First-principles data

## La₁₃Zn₂ (P-1, no. 2), substitutional Au impurity at the Zn site (Au(Zn)), 1 in every 4 substituted
r2SCAN+SOC results
DOS near EF (about ±0.4 eV): 1.315 states/eV per atom

## Au₃Pd₇Zn₂ (Fmmm, no. 69), substitutional Al impurity at the Zn site (Al(Zn)), 1 in every 6 substituted
DFT (PBEsol) results
DOS near EF (about ±0.4 eV): 0.695 states/eV per atom

## ScCoP (P31m), neutral Co vacancy, 27-atom cell
DFT (r2SCAN) results
DOS near EF (about ±0.4 eV): 0.309 states/eV per atom
near-EF spin polarization: -36.71 %
total spin moment per cell: 8.483 μ_B
max. atomic spin moment ms: 1.312 μ_B

## Al₃CoNi₃Pt (Pm, no. 6)
r2SCAN+rVV10 results
DOS near EF (about ±0.4 eV): 0.575 states/eV per atom

## Mg2Fe3P (R-3m), Ru substituting for Fe, 1 in 12
r2SCAN+rVV10 results
remark: not the ground state
DOS near EF (about ±0.4 eV): 0.594 states/eV per atom
near-EF spin polarization: -39.74 %
total spin moment per cell: 23.02 μ_B
max. atomic spin moment ms: 2.337 μ_B

## Ni₆SnY₁₂ (Im-3, no. 204), neutral Y-site vacancy (V(Y)), 38-atom supercell
vdW-DF2 results
DOS near EF (about ±0.4 eV): 0.859 states/eV per atom

## Ca₂Pt₃Rh (R-3m, no. 166), neutral H in an interstitial position (Hᵢ), 24-atom supercell
MGGAC results
DOS near EF (about ±0.4 eV): 0.506 states/eV per atom

## AlBNi₃Y (P6/mmm, no. 191), neutral Ni-site vacancy (V(Ni)), 36-atom supercell
DFT (r2SCAN) results
DOS near EF (about ±0.4 eV): 0.519 states/eV per atom

## Ga₁₁Ti₄Zn (P4mm, no. 99)
r2SCAN-L results
DOS near EF (about ±0.4 eV): 0.310 states/eV per atom

## Cr₃Se₈Sn₂ (C2/m, no. 12), neutral Sn-site vacancy (V(Sn)), 26-atom supercell
DFT (PBEsol) results
DOS near EF (about ±0.4 eV): 0.519 states/eV per atom
near-EF spin polarization: 42.50 %
total spin moment per cell: 13.81 μ_B
max. atomic spin moment ms: 2.678 μ_B

## face-centered cubic iridium
DFT (LDA) results
DOS near EF (about ±0.4 eV): 0.938 states/eV per atom

## Heusler AlCo₂Ta, substitutional Sn impurity at the Co site (Sn(Co)), 1 in every 16 substituted
DFT (LDA) results
DOS near EF (about ±0.4 eV): 0.808 states/eV per atom
near-EF spin polarization: -13.81 %
total spin moment per cell: 10.3 μ_B
max. atomic spin moment ms: 0.716 μ_B

## Al₂FeZr₆ (P-62m, no. 189)
DFT (LDA) results
DOS near EF (about ±0.4 eV): 1.055 states/eV per atom

## PtRhSi (F-43m, no. 216), neutral Si-site vacancy (V(Si)), 48-atom supercell
MS-PBEl results
DOS near EF (about ±0.4 eV): 0.412 states/eV per atom

## NiZnGa (P42/mmc), neutral Ni-on-Ga antisite, 24-atom cell
rMGGAC results
DOS near EF (about ±0.4 eV): 0.436 states/eV per atom

## Pt₂Se₄Te₂Zr (P3m1, no. 156), neutral Zr-on-Pt antisite (Zr(Pt)) (next to 3 Se and 3 Te), 36-atom supercell
r2SCAN+D3(BJ)+SOC results
DOS near EF (about ±0.4 eV): 0.209 states/eV per atom

## Sb₂Sc₃Te (C2/c, no. 15)
DFT (r2SCAN) results
DOS near EF (about ±0.4 eV): 0.442 states/eV per atom

## BiPd₆Zr (P4/mmm, no. 123)
HISS results
DOS near EF (about ±0.4 eV): 0.318 states/eV per atom

## Nb2VMo (F-43m), Hf substituting for V, 1 in 8
vdW-DF3-opt2 results
DOS near EF (about ±0.4 eV): 1.217 states/eV per atom

## 1T-platinum(IV) selenide
LDA (VWN) results
remark: doubtful: the average over energy may be far from the value at the Fermi level itself, and can even change the other way
DOS near EF (about ±0.4 eV): 0.271 states/eV per atom

## Hf₅N₆Ti (P2/m, no. 10)
mBEEF results
DOS near EF (about ±0.4 eV): 0.327 states/eV per atom

## Ca₆GePd₂ (P31m, no. 157), substitutional Pt impurity at the Pd site (Pt(Pd)), 1 in every 6 substituted
r2SCAN+SOC results
DOS near EF (about ±0.4 eV): 0.549 states/eV per atom

## O₅RuW (Amm2, no. 38)
DFT (r2SCAN) results
DOS near EF (about ±0.4 eV): 0.237 states/eV per atom

## Ni₆SiV (P4/mmm, no. 123), neutral vanadium-on-Ni antisite (next to 8 Ni, 2 Si and 2 V), 32-atom supercell
DFT (PBEsol) results
DOS near EF (about ±0.4 eV): 0.826 states/eV per atom